Calculated properties

1. PaLaSe4 [P4/mmm]: r²SCAN+rVV10 atomic volume 27.4 Å^3/atom
2. Au4Tl2S3 [Pmmn]: r²SCAN elastic stiffness C44 13.4 GPa, elastic stiffness C55 7.3 GPa, elastic stiffness C66 7.4 GPa
3. FeHf2Ge [P21/m]: r²SCAN elastic stiffness C46 6.6 GPa
4. Al20Ti2La [Fd-3m]: r²SCAN average net Bader charge per La atom 1.13 e, average net Bader charge per Ti atom 0.75 e, average net Bader charge per Al atom -0.13 e
5. C22H20N2O3 [P1]: r²SCAN+rVV10 ∂Eg/∂p -32.8 meV/GPa, theoretical band-gap deformation potential dE_g/d ln V 0.39 eV, theoretical logarithmic volume derivative of the minimum direct bandgap 0.42 eV, modulus of hydrostatic compression 12.0 GPa
6. Eu2GeMoO8 [I-4]: r²SCAN saturation magnetization 0.93 T
7. Pt2Pd3Sc4 [C2/m]: r²SCAN E_f -1.03 eV atom⁻¹
8. InAlSe2 [Cm]: r²SCAN+rVV10 ΔE(VB1–VB2) 0.54 eV
9. La3FrF10 [Fm-3m]: r²SCAN shifted to the HSE06 gap + SOC photon energy at which the direct absorption coefficient reaches 10 μm⁻¹ 9.25 eV, direct optical absorption coefficient α at λ = 589 nm 0.00 per μm, ideal solar conversion efficiency of a 0.5 micron thick PV cell without phonon-assisted absorption 0.0 %
10. Sc2Ir2Ga3 [C2/m], 193Ir Mössbauer spectrum: r²SCAN Ir isomer shift relative to Ir metal 0.78 mm/s
11. FeNdSi [P4/nmm]: r²SCAN (remark: 4f moments left out) d ln μ/d ln V of the magnetic moment μ 0.80, modulus of hydrostatic compression 78.0 GPa
12. Np3PbK3S8 [R-3m]: r²SCAN+rVV10 zz component of the K electric-field-gradient tensor in its principal axis system -1.17 ×10²¹ V/m², EFG asymmetry parameter η at the K site 0.96, magnitude of the K quadrupole coupling constant 1.71 MHz, position of the highest-frequency peak in the potassium NQR spectrum 0.977 MHz, zz component of the Pb electric-field-gradient tensor in its principal axis system 0.08 ×10²¹ V/m², EFG asymmetry parameter η at the Pb site 0.00
13. Eu2(C2O4)(HPO3)2·4H2O [P-1]: r²SCAN shifted to the HSE06 gap photon energy at which the direct absorption coefficient reaches 1 μm⁻¹ 3.30 eV, theoretical optical absorption onset relative to Eg 0.03 eV, photon energy at which the direct absorption coefficient reaches 10 μm⁻¹ 3.45 eV, direct optical absorption coefficient α at λ = 589 nm 0.00 per μm, ideal solar conversion efficiency of a 0.5 micron thick PV cell without phonon-assisted absorption 2.2 %
14. ZnNi4Sr2As3 [P-4m2]: r²SCAN magnitude of the Zn quadrupole coupling constant 6.56 MHz, position of the highest-frequency peak in the zinc NQR spectrum 1.97 MHz
15. AlCuNb [Amm2]: r²SCAN ρλ product along the least favorable axis 38.4 ×10⁻¹⁶ Ω m²
16. SnSc2 [Pnma]: r²SCAN Sc 3d contribution to N(EF) in states per eV per Sc atom 0.92, Sn 5s contribution to N(EF) in states per eV per Sn atom 0.006, Sn 5p contribution to N(EF) in states per eV per Sn atom 0.10